Simulation summary

[r²SCAN] tetragonal Y₂PdMn₃Sn₄ (P4̄m2, No. 115): volume = 22.4 Å³/atom
[PBEsol] orthorhombic NbSn₂ (Fddd, No. 70), at 3 GPa: density of states within about 0.4 eV of the Fermi energy = 0.517 states/eV per atom
[r²SCAN] monoclinic Hg₃Cu₇ (C2/m, No. 12), +3% uniaxial strain along [001], other dimensions held: density of states within about 0.2 eV of the Fermi energy = 0.269 states/eV per atom, uniaxial stress (tension positive) = 4.046 GPa
[PBEsol] tetragonal MnNi₄Ge₆ (I4̄2m, No. 121): compression modulus = 125 GPa
[CAM-B3LYP] orthorhombic GaAlNP (Pmn2₁, No. 31): calculated lowest direct bandgap = 3.308 eV, median photon energy of the optical transitions = 9.155 eV
[PBEsol] rhombohedral RuCo₄NiAl₂ (R3̄m, No. 166): volume = 11.5 Å³/atom
[vdW-DF2] tetragonal WFe₃Si₂ (P4/mmm, No. 123), at 12 GPa: density of states within about 0.2 eV of the Fermi energy = 0.450 states/eV per atom
[BEEF-vdW] trigonal BaScRhO₆ (P3̄1c, No. 163), -3% biaxial strain in the (0001) plane: max. atomic spin moment ms = 0.916 μ_B